Calculated properties

rev-vdW-DF2 gives MoWO5 [I4mm] (at 15 GPa) (remark: doubtful: it relaxed to a cell whose proportions differ from the given one's by over 8%) a density of states within about 0.2 eV of the Fermi energy of 0.502 states/eV per atom.
revPBE gives tetragonal Mn6ZnGeC2 [P4/mmm] a density of states within about 0.2 eV of the Fermi energy of 0.702 states/eV per atom, a spin polarisation of the electronic states near the Fermi level of -36.33 % and a maximum local spin moment of 1.751 Bohr magnetons.